Simulation summary

We ran DFT-r2SCAN on Ag2La (space group Imma) and found that its unscreened plasma energy of free electrons is 3.90 eV, its least unscreened plasma energy over polarisations is 3.50 eV, its lowest plasmon is 10.09 eV, its plasmonic quality −ε1/ε2 at 633 nm is 0.88, its sunlight absorbed by an opaque piece is 34 % and its daylight through a 10 nm film is 40 %. We ran DFT-r2SCAN on Ca2RuAuN (space group P4/mmm) and found that its unscreened plasma energy of free electrons is 4.94 eV, its least unscreened plasma energy over polarisations is 2.85 eV, its lowest plasmon is 2.93 eV, its width of clear window above plasmon is 0.00 eV, its plasmonic quality −ε1/ε2 at 633 nm is 0.61 and its sunlight absorbed by an opaque piece is 34 %. When Zr3Rh2Si4 (space group C2/m) is calculated with DFT-r2SCAN, the unscreened plasma energy of free electrons is 2.92 eV, the least unscreened plasma energy over polarisations is 2.19 eV, the lowest plasmon is 18.49 eV, the sunlight absorbed by an opaque piece is 45 %, the daylight through a 10 nm film is 24 % and the width of hyperbolic range is 0.00 eV. We ran r²SCAN+rVV10 on La3NSe2 (space group C2/c) and found that its unscreened plasma energy of free electrons is 3.94 eV, its least unscreened plasma energy over polarisations is 2.59 eV, its lowest plasmon is 1.76 eV, its width of clear window above plasmon is 0.07 eV, its sunlight absorbed by an opaque piece is 58 % and its daylight through a 10 nm film is 80 %. We ran DFT-r2SCAN on AsGe2Sc6Te3 (space group C2/m) and found that its unscreened plasma energy of free electrons is 2.92 eV, its least unscreened plasma energy over polarisations is 2.55 eV, its lowest plasmon is 16.57 eV, its interband onset is 0.59 eV, its sunlight absorbed by an opaque piece is 59 % and its daylight through a 10 nm film is 37 %. When In8Pd6Sc (space group R-3) is calculated with DFT-r2SCAN, the unscreened plasma energy of free electrons is 4.12 eV, the lowest plasmon is 12.10 eV, the sunlight absorbed by an opaque piece is 40 %, the daylight through a 10 nm film is 17 %, the width of hyperbolic range is 0.00 eV and the mean interband ε2 from 800 to 2500 nm is 29. When Y2PI2 (space group P-3m1) is calculated with r²SCAN+rVV10, the unscreened plasma energy of free electrons is 3.11 eV, the least unscreened plasma energy over polarisations is 0.60 eV, the lowest plasmon is 1.52 eV, the interband onset is 0.95 eV, the width of clear window above plasmon is 0.83 eV and the sunlight absorbed by an opaque piece is 67 %. When Ni3RuSi4Y2 (space group P-4m2) is calculated with DFT-r2SCAN, the unscreened plasma energy of free electrons is 3.91 eV, the least unscreened plasma energy over polarisations is 2.22 eV, the lowest plasmon is 17.92 eV, the plasmonic quality −ε1/ε2 at 633 nm is 0.12, the sunlight absorbed by an opaque piece is 44 % and the daylight through a 10 nm film is 31 %. We ran DFT-r2SCAN on Mo2TiV5 (space group I4/mmm) and found that its unscreened plasma energy of free electrons is 6.35 eV, its lowest plasmon is 10.66 eV, its plasmonic quality −ε1/ε2 at 633 nm is 0.03, its sunlight absorbed by an opaque piece is 35 %, its daylight through a 10 nm film is 19 % and its width of hyperbolic range is 0.00 eV. We ran DFT-r2SCAN on CuPdSr2 (space group P2_1/m) and found that its unscreened plasma energy of free electrons is 3.88 eV, its least unscreened plasma energy over polarisations is 3.00 eV, its lowest plasmon is 6.47 eV, its plasmonic quality −ε1/ε2 at 633 nm is 0.45, its sunlight absorbed by an opaque piece is 47 % and its daylight through a 10 nm film is 43 %. We ran r²SCAN+rVV10 on AsLa6P3Se2 (space group C2/m) and found that its unscreened plasma energy of free electrons is 3.63 eV, its least unscreened plasma energy over polarisations is 3.54 eV, its lowest plasmon is 1.22 eV, its width of clear window above plasmon is 0.42 eV, its sunlight absorbed by an opaque piece is 65 % and its daylight through a 10 nm film is 57 %. When Ca3CuSi3 (space group C2/m) is calculated with DFT-r2SCAN, the unscreened plasma energy of free electrons is 2.59 eV, the least unscreened plasma energy over polarisations is 1.66 eV, the lowest plasmon is 13.98 eV, the sunlight absorbed by an opaque piece is 58 %, the daylight through a 10 nm film is 28 % and the width of hyperbolic range is 0.16 eV. We ran DFT-r2SCAN on Zn8In (space group I4/mmm) and found that its unscreened plasma energy of free electrons is 11.12 eV, its least unscreened plasma energy over polarisations is 11.05 eV, its lowest plasmon is 11.85 eV, its plasmonic quality −ε1/ε2 at 633 nm is 9.9, its sunlight absorbed by an opaque piece is 8 % and its daylight through a 10 nm film is 26 %. We ran DFT-r2SCAN on CaPd2Pt (space group R-3m) and found that its unscreened plasma energy of free electrons is 3.22 eV, its least unscreened plasma energy over polarisations is 2.87 eV, its lowest plasmon is 8.92 eV, its plasmonic quality −ε1/ε2 at 633 nm is 0.46, its sunlight absorbed by an opaque piece is 37 % and its daylight through a 10 nm film is 26 %. We ran DFT-r2SCAN on Y2Ni3AuSn4 (space group P-4m2) and found that its unscreened plasma energy of free electrons is 4.84 eV, its least unscreened plasma energy over polarisations is 4.50 eV, its lowest plasmon is 14.41 eV, its sunlight absorbed by an opaque piece is 44 %, its daylight through a 10 nm film is 31 % and its width of hyperbolic range is 0.00 eV. When AgCa2Sn4Zn3 (space group P-4m2) is calculated with DFT-r2SCAN, the unscreened plasma energy of free electrons is 4.42 eV, the least unscreened plasma energy over polarisations is 2.45 eV, the lowest plasmon is 12.33 eV, the sunlight absorbed by an opaque piece is 41 %, the daylight through a 10 nm film is 19 % and the width of hyperbolic range is 0.23 eV. When AuZn3Zr (space group P2_1/m) is calculated with DFT-r2SCAN, the unscreened plasma energy of free electrons is 3.44 eV, the least unscreened plasma energy over polarisations is 2.79 eV, the lowest plasmon is 13.47 eV, the plasmonic quality −ε1/ε2 at 633 nm is 0.11, the sunlight absorbed by an opaque piece is 42 % and the daylight through a 10 nm film is 27 %. When Ni12Sc2Si7 (space group P-3) is calculated with DFT-r2SCAN, the unscreened plasma energy of free electrons is 2.40 eV, the least unscreened plasma energy over polarisations is 2.18 eV, the lowest plasmon is 18.81 eV, the sunlight absorbed by an opaque piece is 44 %, the daylight through a 10 nm film is 27 % and the width of hyperbolic range is 0.00 eV. We ran DFT-r2SCAN on GaMg2Sn2 (space group Cmc2_1) and found that its unscreened plasma energy of free electrons is 5.14 eV, its least unscreened plasma energy over polarisations is 3.78 eV, its lowest plasmon is 13.10 eV, its plasmonic quality −ε1/ε2 at 633 nm is 1.0, its sunlight absorbed by an opaque piece is 20 % and its daylight through a 10 nm film is 11 %. We ran DFT-r2SCAN on Pt3Rh2Ta (space group Fddd) and found that its unscreened plasma energy of free electrons is 3.52 eV, its least unscreened plasma energy over polarisations is 2.96 eV, its plasmonic quality −ε1/ε2 at 633 nm is 0.34, its sunlight absorbed by an opaque piece is 31 %, its daylight through a 10 nm film is 17 % and its width of hyperbolic range is 0.00 eV. We ran DFT-r2SCAN on Hf3N6ScZr2 (space group C2/m) and found that its unscreened plasma energy of free electrons is 5.91 eV, its least unscreened plasma energy over polarisations is 4.81 eV, its lowest plasmon is 3.06 eV, its width of clear window above plasmon is 0.00 eV, its plasmonic quality −ε1/ε2 at 633 nm is 4.7 and its sunlight absorbed by an opaque piece is 17 %. When GaIn2Mg8 (space group Immm) is calculated with DFT-r2SCAN, the unscreened plasma energy of free electrons is 5.18 eV, the least unscreened plasma energy over polarisations is 5.03 eV, the lowest plasmon is 11.54 eV, the plasmonic quality −ε1/ε2 at 633 nm is 0.70, the sunlight absorbed by an opaque piece is 25 % and the daylight through a 10 nm film is 10 %. When AsCaNi (space group P6_3/mmc) is calculated with DFT-r2SCAN, the unscreened plasma energy of free electrons is 4.53 eV, the least unscreened plasma energy over polarisations is 1.65 eV, the lowest plasmon is 2.96 eV, the width of clear window above plasmon is 0.00 eV, the plasmonic quality −ε1/ε2 at 633 nm is 0.37 and the sunlight absorbed by an opaque piece is 49 %. We ran DFT-r2SCAN on Ag4Ba2Ge3Mg (space group P-4m2) and found that its unscreened plasma energy of free electrons is 3.84 eV, its least unscreened plasma energy over polarisations is 2.94 eV, its lowest plasmon is 11.11 eV, its plasmonic quality −ε1/ε2 at 633 nm is 0.36, its sunlight absorbed by an opaque piece is 43 % and its daylight through a 10 nm film is 37 %.